HfPd2Ag in P4/mmm, (110) surface, 4.8 Å film by GGA-PBEsol => surface energy σ 1.48 J/m²